formula; case; functional; remark; adsorption energy for molecular (undissociated) adsorption, negative if favourable [eV]
amorphous SiO2 with 4.1 OH per nm²; "tetraisopropoxohafnium adsorbed on a full inhibitor layer of (dimethylamino)trimethylsilane (bound by SiMe3(NMe2) + H* → SiC3H9* + C2H7N; 2.8 per nm²), 1.45 nm² cell"; r²SCAN+rVV10; "not checked against measurements; one patch of a glass that a learned potential made; the slab has a lower form"; -0.83
bare Cu(111); pentanenitrile adsorbed, 0.88 nm² cell; optB88-vdW//r²SCAN+rVV10; not checked against measurements; -0.80
bare W(110) slab; "bis(cyclopentadienyl)dimethylhafnium adsorbed on a full inhibitor layer of trimethoxy(propyl)silane (bound by Si(nPr)(OMe)3 → SiC5H13O2* + CH2O* + ½ H2; 2.0 per nm²), surface cell area 1.48 nm²"; r²SCAN+rVV10; not checked against measurements; -0.81
NH2/OH/NH-terminated amorphous Si2N2O (1.7, 3.4 and 3.4 groups/nm², respectively); SiHCl3 adsorbed, surface cell area 1.18 nm²; r²SCAN+rVV10; "not checked against measurements; includes a surface proton's move; one patch of a glass that a learned potential made; the slab has a lower form"; -0.54
a-Al2O3 with a surface OH coverage of 7.2 per nm²; CF3COOH adsorbed, surface cell area 1.11 nm²; rev-vdW-DF2//r²SCAN+rVV10; "not checked against measurements; one patch of a glass that a learned potential made; the slab has a lower form"; -1.24
Cu2O(100) with bridging OH at an areal density of 5.6/nm², standing in for copper's native oxide; "tricarbonyl(trimethylenemethane)ruthenium adsorbed on a full inhibitor layer of bis(dimethylamino)dimethylsilane (bound by SiMe2(NMe2)2 + H* → SiC4H12N* + C2H7N; 1.4 per nm²), less one molecule per cell,, surface cell area 1.43 nm²"; r²SCAN+rVV10; not checked against measurements; -0.78
a-TiO2 with a surface OH coverage of 4.1 per nm²; "H2O adsorbed on a full inhibitor layer of trimethoxy(propyl)silane (bound by Si(nPr)(OMe)3 + H* → SiC5H13O2* + CH4O; 2.0 per nm²), surface cell area 1.46 nm²"; ωB97M-V//r²SCAN+rVV10; "r2SCAN+rVV10 missed its lab check on layers' densities and losses; one patch of a glass that a learned potential made; the reference surface relaxed to a lower form"; -0.89
bare Mo(110); "MoO2Cl2 adsorbed on a full inhibitor layer of 1,3-dimethylimidazol-2-ylidene (bound by IMe → C5H7N2* + ½ H2; 2.6 per nm²), 1.54 nm² cell"; rev-vdW-DF2//r²SCAN+rVV10; "not checked against measurements; the inhibitors move aside, over an unknown barrier"; -1.46
clean TiN(100) surface; "tricarbonyl(trimethylenemethane)ruthenium adsorbed on a full inhibitor layer of N,N-dimethylaniline (bound by PhNMe2 → C8H10N* + ½ H2; 2.2 per nm²), surface cell area 1.78 nm²"; optB88-vdW//r²SCAN+rVV10; "not checked against measurements; its electronic state is in doubt"; -0.69
m-ZrO2(-111) hydroxylated with 4.5 bridging OH nm⁻²; "tricarbonyl(trimethylenemethane)ruthenium adsorbed on a full inhibitor layer of 3-hexyne (bound by hexyne + H* → C6H11*; 3.0 per nm²), surface cell area 1.33 nm²"; ωB97M-V//r²SCAN+rVV10; not checked against measurements; -0.52
bare Ru(0001) slab; "tetraisopropoxohafnium adsorbed on a full inhibitor layer of butanethiol (bound by BuSH → C4H9S* + ½ H2; 5.7 per nm²), surface cell area 1.57 nm²"; optB88-vdW//r²SCAN+rVV10; not checked against measurements; -1.12
amorphous Si3N4 with 4.3 NH2 and 4.3 NH per nm²; methanethiol adsorbed, 1.16 nm² cell; HSE06-D3(BJ)//r²SCAN+rVV10; "not checked against measurements; one patch of a glass that a learned potential made; the slab has a lower form"; -0.70